Relaxed structures from a DFT study of these cases:
- the etch step (*GeH)(*Si)2SiH + F2(g) → (*GeH)(*Si)SiHF + *SiF (F2 breaking the Si-Si back bond) on Si0.5Ge0.5(100)-(2×1), with one H on each dimer atom
- the etch step F2(g) → F (on the site's neighbour Si) + F (on the site's own Si), with the surface's Si-Si (the named bond) parted (the first reaction of F2 near the Si-Si back bond of (*GeH)(*Si)2SiH) on Si0.5Ge0.5(100)-(2×1), with one H on each dimer atom

They can include metastable forms, forms that only their symmetry keeps from distorting, and reference structures, such as a clean host or a free molecule. Many lattices were held, and may come from another functional. Learned potentials proposed many of the starting structures, and made any amorphous part.

A slab (2 F, 28 Ge, 24 H and 28 Si atoms), relaxed in r2SCAN+rVV10 with the first 32 atoms held:
82
Lattice="11.0667 0 0 0 11.0667 0 0 0 25" pbc="T T F"
H 3.598 0.842 6.015
H 9.121 0.841 6.005
H 4.704 1.916 6.021
H 10.257 1.954 6.036
H 0.807 3.582 6.037
H 6.372 3.599 6.016
H 1.93 4.685 6.029
H 7.483 4.721 6.046
H 9.133 6.326 6.044
H 3.584 6.371 6
H 4.724 7.489 6.036
H 10.237 7.505 6.044
H 0.831 9.102 6.049
H 6.342 9.119 6.042
H 1.928 10.234 6.016
H 7.467 10.225 6.018
Ge 2.767 0 6.959
Ge 8.3 0 6.959
Si 0 2.767 6.959
Ge 5.533 2.767 6.959
Ge 2.767 5.533 6.959
Si 8.3 5.533 6.959
Si 0 8.3 6.959
Si 5.533 8.3 6.959
Si 1.383 1.383 8.343
Ge 6.917 1.383 8.343
Si 4.15 4.15 8.343
Ge 9.683 4.15 8.343
Si 1.383 6.917 8.343
Si 6.917 6.917 8.343
Ge 4.15 9.683 8.343
Ge 9.683 9.683 8.343
Si 2.743 2.791 9.659
Si 0.05 5.508 9.7
Ge 5.524 5.544 9.715
Si 8.254 8.298 9.7
Si 5.532 11.058 9.736
Ge 0.013 0.034 9.761
Ge 8.34 2.739 9.787
Ge 2.742 8.3 9.761
Ge 4.046 1.337 11.032
Si 6.908 4.146 11.042
Ge 9.666 6.885 11.011
Si 1.391 4.12 11.09
Si 1.427 9.756 11.108
Si 9.745 1.408 11.217
Ge 4.167 6.93 11.223
Ge 6.911 9.68 11.185
Ge 5.492 2.775 12.333
Si 8.195 5.536 12.374
Ge 11.06 8.346 12.354
Si 2.616 0.12 12.527
Si 0.132 2.718 12.54
Ge 2.721 5.486 12.588
Ge 8.403 11.062 12.642
Si 5.522 8.33 12.656
Ge 9.892 4.429 13.641
Si 4.046 9.807 13.8
Ge 6.785 1.4 13.86
Ge 4.173 4.046 13.934
Si 6.977 6.862 13.878
Ge 1.351 7.04 13.897
Si 9.817 9.609 13.942
Si 1.265 1.505 14.292
Si 5.026 0.398 15.104
Si 5.896 5.186 15.134
Si 10.607 6.14 15.124
Ge 8.813 7.794 15.139
F 9.032 3.524 15.191
Ge 2.317 8.876 15.152
Si 0.519 10.523 15.191
Ge 3.362 2.149 15.264
F 0.443 2.456 15.429
Ge 7.207 3.165 15.478
H 5.479 5.636 16.493
H 10.906 5.553 16.458
H 5.499 11.035 16.453
H 8.395 8.14 16.584
H 2.733 8.445 16.577
H 0.084 10.696 16.61
H 3.199 2.608 16.733
H 7.345 2.745 16.958

A slab (2 F, 28 Ge, 24 H and 28 Si atoms), relaxed in r2SCAN+rVV10 with the first 32 atoms held:
82
Lattice="11.0667 0 0 0 11.0667 0 0 0 25" pbc="T T F"
H 3.598 0.842 6.015
H 9.121 0.841 6.005
H 4.704 1.916 6.021
H 10.257 1.954 6.036
H 0.807 3.582 6.037
H 6.372 3.599 6.016
H 1.93 4.685 6.029
H 7.483 4.721 6.046
H 9.133 6.326 6.044
H 3.584 6.371 6
H 4.724 7.489 6.036
H 10.237 7.505 6.044
H 0.831 9.102 6.049
H 6.342 9.119 6.042
H 1.928 10.234 6.016
H 7.467 10.225 6.018
Ge 2.767 0 6.959
Ge 8.3 0 6.959
Si 0 2.767 6.959
Ge 5.533 2.767 6.959
Ge 2.767 5.533 6.959
Si 8.3 5.533 6.959
Si 0 8.3 6.959
Si 5.533 8.3 6.959
Si 1.383 1.383 8.343
Ge 6.917 1.383 8.343
Si 4.15 4.15 8.343
Ge 9.683 4.15 8.343
Si 1.383 6.917 8.343
Si 6.917 6.917 8.343
Ge 4.15 9.683 8.343
Ge 9.683 9.683 8.343
Si 2.733 2.795 9.66
Si 0.039 5.549 9.683
Ge 5.532 5.531 9.722
Si 8.259 8.303 9.701
Si 5.562 11.036 9.742
Ge -0.001 0.037 9.768
Ge 8.342 2.718 9.791
Ge 2.746 8.279 9.751
Ge 4.098 1.361 11.008
Si 6.932 4.14 11.045
Si 1.388 4.179 11.045
Ge 9.665 6.914 11.019
Si 1.368 9.679 11.083
Ge 4.167 6.928 11.224
Ge 6.949 9.67 11.225
Si 9.733 1.383 11.254
Si 8.255 5.525 12.342
Ge 5.557 2.736 12.364
Ge 11.063 8.308 12.45
Si 2.723 11.027 12.393
Si 0.051 2.873 12.456
Ge 2.748 5.456 12.588
Si 5.525 8.313 12.661
Ge 8.423 11.029 12.754
Si 1.502 1.498 13.695
Ge 9.613 4.212 13.819
Si 6.928 6.774 13.821
Ge 4.245 4.049 13.929
Ge 1.304 6.887 13.943
Si 4.046 9.76 13.876
Ge 6.826 1.399 13.963
Si 9.803 9.495 14.103
F 0.34 0.791 14.596
Si 4.967 0.445 15.142
Si 6.053 5.039 15.12
Si 10.502 5.976 15.141
Ge 8.709 7.644 15.123
Ge 3.262 2.194 15.155
Ge 7.779 3.295 15.165
Ge 2.416 8.638 15.234
Si 0.312 9.617 15.919
H 5.305 0.042 16.537
H 5.694 5.465 16.504
H 10.834 5.55 16.531
H 3.085 8.045 16.498
H 2.786 2.571 16.571
H 8.225 2.975 16.608
H 8.282 7.987 16.568
H 10.903 8.541 16.842
F 0.422 10.883 16.899

A slab (2 F, 28 Ge, 24 H and 28 Si atoms), relaxed in r2SCAN+rVV10 with the first 32 atoms held:
82
Lattice="11.0667 0 0 0 11.0667 0 0 0 22.5" pbc="T T F"
H 3.598 0.842 6.015
H 9.121 0.841 6.005
H 4.704 1.916 6.021
H 10.257 1.954 6.036
H 0.807 3.582 6.037
H 6.372 3.599 6.016
H 1.93 4.685 6.029
H 7.483 4.721 6.046
H 9.133 6.326 6.044
H 3.584 6.371 6
H 4.724 7.489 6.036
H 10.237 7.505 6.044
H 0.831 9.102 6.049
H 6.342 9.119 6.042
H 1.928 10.234 6.016
H 7.467 10.225 6.018
Ge 2.767 0 6.959
Ge 8.3 0 6.959
Si 0 2.767 6.959
Ge 5.533 2.767 6.959
Ge 2.767 5.533 6.959
Si 8.3 5.533 6.959
Si 0 8.3 6.959
Si 5.533 8.3 6.959
Si 1.383 1.383 8.343
Ge 6.917 1.383 8.343
Si 4.15 4.15 8.343
Ge 9.683 4.15 8.343
Si 1.383 6.917 8.343
Si 6.917 6.917 8.343
Ge 4.15 9.683 8.343
Ge 9.683 9.683 8.343
Si 2.719 2.804 9.686
Si 0.061 5.497 9.724
Ge 5.531 5.538 9.722
Ge 2.748 8.292 9.75
Si 8.269 8.29 9.679
Si 5.51 11.064 9.699
Ge 0.006 0.047 9.768
Ge 8.355 2.734 9.79
Ge 4.095 1.384 11.024
Si 6.959 4.171 11.038
Ge 9.692 6.913 11.009
Ge 6.845 9.64 11.084
Si 1.416 9.734 11.088
Si 1.357 4.082 11.182
Ge 4.146 6.92 11.222
Si 9.73 1.386 11.253
Ge 5.55 2.804 12.34
Si 8.308 5.528 12.355
Ge 0.006 8.372 12.404
Si 2.774 11.049 12.452
Ge 8.222 11.053 12.509
Ge 2.706 5.507 12.622
Si 5.556 8.293 12.623
Si 0.059 2.689 12.691
Si 6.997 6.815 13.817
Si 9.536 9.554 13.781
Ge 6.843 1.46 13.898
Ge 4.279 4.149 13.906
Ge 9.653 4.235 13.879
Si 4.155 9.757 13.864
Si 1.555 1.268 14.021
Ge 1.284 7.015 13.967
F 10.249 10.65 14.749
Si 5.058 0.48 15.115
Ge 3.402 2.288 15.143
Si 6.092 5.092 15.11
Ge 8.753 7.758 15.13
Ge 7.789 3.323 15.166
Si 10.514 6.068 15.166
Ge 2.484 8.715 15.239
Si 1.457 10.804 15.897
H 5.44 0.082 16.501
H 5.73 5.517 16.493
H 3.138 8.105 16.503
H 8.295 8.196 16.535
H 3.018 2.661 16.592
H 8.174 2.95 16.614
H 10.844 5.682 16.568
H 2.561 0.237 16.77
F 0.252 10.718 16.952
